formula	symmetry	method	remark	energy of mixing from MgO and CdO in the Fm-3m structure [meV/atom]
ordered Mg0.5Cd0.5O	P4/mmm	revTPSS	doubtful: it includes the strain energy of another functional's geometry	146.0